Calculated properties

We ran OFR2 on GeMg4Pt2Sn (space group #187) and found that its volume is 18.3 Å^3/atom.
When Ir5Mo (space group #65) is calculated with MACE-MPA-0 (machine-learned potential), the Hill shear modulus is 212.6 GPa, the polycrystalline Young's modulus (Hill) is 535.4 GPa, the ν (Hill average) is 0.259, the longitudinal acoustic velocity (polycrystalline average) is 5.723 km/s, the polycrystalline transverse sound velocity is 3.262 km/s and the Debye temperature derived from elastic moduli is 441.2 K.
When P6SiSn5 (space group #8) is calculated with rVV10, the bulk modulus B is 36 GPa.
When Ca3S4Sr (space group #123) (under uniaxial strain of +1.5% in the [110] direction, other dimensions fixed) is calculated with r2SCAN+D3(BJ), the softest optical mode frequency at q = 0 (negative if unstable) is 74.70 1/cm, the average electronic part of the relative permittivity is 4.509 and the polarization-averaged long-wavelength refractive index is 2.123.